Calculated properties

compound & theory & remark & segregation energy from the same defect in bulk CuAl2 (negative if bound) [eV] \\
\hline
diffusion of the interstitial F along the (211) twin boundary in θ-CuAl2 & RPBE & not checked against measurements & -0.38 \\